First-principles data

At the r²SCAN+U level, Li1 Np1 O6 P1 (space group #2) shows an enthalpy of formation of -2.7 eV atom⁻¹.

At the r²SCAN+U level, Cs2Mn(SO4)2·6H2O (space group #14) shows a pressure coefficient of the band gap dE_g/dP of -1.1 meV/GPa, a calculated volumetric deformation potential of the energy gap of 0.03 eV, a calculated hydrostatic deformation potential of the lowest direct gap (dE/d ln V) of -0.09 eV, a logarithmic volume derivative of the magnetic moment of 0.00 and a modulus of hydrostatic compression of 24.9 GPa.

According to r²SCAN, Hf1 Pd4 Zn3 (space group #51) has a mean atomic volume of 15 Å3/atom.

According to r²SCAN, Rh1 Sn2 Zr6 (space group #189) has a plasma frequency ωp of 3.72 eV, an RMS Fermi velocity of 3.54 ×10⁵ m/s, a ρ0 × λ of 13.5 ×10⁻¹⁶ Ω m², a lowest free-carrier plasma energy of 2.26 eV, a maximum Drude plasma frequency of 5.60 eV and a ρλ product along the best axis of 6.41 ×10⁻¹⁶ Ω m².

According to r²SCAN, Cu2 Ga3 Pd1 (space group #26) has an ε2^inter(0.5 eV) of 106, an ε2^inter(0.75 eV) of 56, an ε2^inter(1 eV) of 40, an ε2^inter(1.25 eV) of 34, an ε2^inter(1.5 eV) of 25 and an ε2^inter(2 eV) of 23.

According to r²SCAN, BaMg2Zn2 (space group C2/m) has an elastic stiffness constant C44 of 29.3 GPa, an elastic stiffness constant C55 of 16.0 GPa, an elastic stiffness constant C66 of 12.0 GPa, an elastic stiffness constant C15 of -2.7 GPa, an elastic stiffness constant C25 of 1.9 GPa and an elastic stiffness constant C35 of -7.1 GPa.

At the r²SCAN level, Au1 S2 Se3 Y6 (space group #12) shows an ε2^inter(3 eV) of 3.9 and an ε2^inter(5 eV) of 4.7.

At the r²SCAN level, Ca1 N2 Ta1 (space group #166) shows a mean atomic volume of 12 Å3/atom.